Calculated properties

Task: estimate the DFT-r2SCAN result for Ge4 Ir5 La2 (No. 69).
Answer: average net Bader charge per La atom 1.69 e, average net Bader charge per Ir atom -0.92 e and average net Bader charge per Ge atom 0.31 e

Task: estimate the r2SCAN+rVV10 result for C12H10O16Tb2 (P-1).
Answer: average net Bader charge per Tb atom 2.35 e, average net Bader charge per H atom 0.53 e, average net Bader charge per C atom 0.87 e and average net Bader charge per O atom -1.28 e

Task: estimate the DFT-r2SCAN result for Na2TiSi4O11·2H2O (P21/c).
Answer: average net Bader charge per Na atom 0.89 e, average net Bader charge per Ti atom 2.46 e, average net Bader charge per H atom 0.62 e, average net Bader charge per Si atom 3.34 e and average net Bader charge per O atom -1.55 e

Task: estimate the DFT-r2SCAN result for Au3 Ca3 Ga1 (No. 12).
Answer: average net Bader charge per Ca atom 1.41 e, average net Bader charge per Au atom -1.42 e and average net Bader charge per Ga atom 0.03 e

Q: What does DFT-r2SCAN give for Cu3 Pt3 Rh2 (No. 71)?
A: The average net Bader charge per Rh atom is 0.05 e, the average net Bader charge per Pt atom is -0.40 e and the average net Bader charge per Cu atom is 0.37 e.

Q: What does DFT-r2SCAN give for La2 Si1 Zn1 (No. 225)?
A: The average net Bader charge per La atom is 1.23 e, the average net Bader charge per Zn atom is -0.81 e and the average net Bader charge per Si atom is -1.65 e.

Q: What does r2SCAN+rVV10 give for C6 F1 N2 O1 S4 (No. 36)?
A: The average net Bader charge per C atom is 0.41 e, the average net Bader charge per O atom is -1.18 e, the average net Bader charge per N atom is -1.34 e, the average net Bader charge per S atom is 0.52 e and the average net Bader charge per F atom is -0.69 e.

Q: What does DFT-r2SCAN give for Cr23C6-type Mo2Co21B6?
A: The average net Bader charge per Mo atom is 0.81 e, the average net Bader charge per Co atom is 0.05 e and the average net Bader charge per B atom is -0.45 e.

Q: What does DFT-r2SCAN give for Ta2 Ti1 W3 (No. 123)?
A: The average net Bader charge per Ti atom is 1.20 e, the average net Bader charge per Ta atom is 0.66 e and the average net Bader charge per W atom is -0.84 e.

Q: What does DFT-r2SCAN give for Co1 Ir4 Rh5 (No. 123)?
A: The average net Bader charge per Co atom is 0.37 e, the average net Bader charge per Rh atom is 0.01 e and the average net Bader charge per Ir atom is -0.11 e.

Q: What does r2SCAN+rVV10 give for Ba2NiP2 (C2/m)?
A: The average net Bader charge per Ba atom is 1.24 e, the average net Bader charge per Ni atom is -0.15 e and the average net Bader charge per P atom is -1.17 e.

Task: estimate the DFT-r2SCAN result for K1 Mg2 N4 Re1 (No. 31).
Answer: average net Bader charge per K atom 0.78 e, average net Bader charge per Mg atom 1.71 e, average net Bader charge per Re atom 2.31 e and average net Bader charge per N atom -1.63 e